Formula; Symmetry; Theory; Absorption of a small sphere in water (400 to 700 nm) [μm²/μm³]; Absorption of a small sphere in water (700 to 1350 nm) [μm²/μm³]
Ba2Pt6GeSi; C2/m; r²SCAN; 15; 5.9